1. bare Mo(110) slab, reaction [C4H9S]* + MoCp2H2 → H* + [C4H9S]MoH(C5H5)2 (MoCp2H2 = bis(cyclopentadienyl)dihydridomolybdenum) at a full inhibitor layer of butanethiol (bound by BuSH → C4H9S* + ½ H2; 5.9 per nm²), simulation cell cross-section 1.54 nm²: rev-vdW-DF2//r2SCAN+rVV10 (remark: not checked against measurements; a higher saddle may lie on the way; other bonds change too; the top may be a constrained point on the way into the layer) ΔE‡ relative to the separated reactants 5.07 eV